Computed values

| crystal | symmetry | method | result |
|---|---|---|---|
| Li2RuH8 | I-42m, tetragonal | PBEsol, harmonic | lowest optical phonon at Γ (negative if imaginary) by PBEsol 63 cm⁻¹; highest phonon at Γ without the LO shift by PBEsol 2031 cm⁻¹; lowest phonon among the waves that double the cell (negative if imaginary) by PBEsol -98 cm⁻¹; most imaginary phonon (negative, or 0 if there is none) by PBEsol -98 cm⁻¹; top of the phonon spectrum by PBEsol 2048 cm⁻¹ |
| Al2B2P2O11 | C2 | PBEsol, harmonic | lowest optical phonon at Γ (negative if imaginary) by PBEsol 37 cm⁻¹; highest phonon at Γ without the LO shift by PBEsol 1505 cm⁻¹; lowest phonon among the waves that double the cell (negative if imaginary) by PBEsol 13 cm⁻¹; most imaginary phonon (negative, or 0 if there is none) by PBEsol 0 cm⁻¹; top of the phonon spectrum by PBEsol 1530 cm⁻¹; mean phonon frequency by PBEsol 577 cm⁻¹ |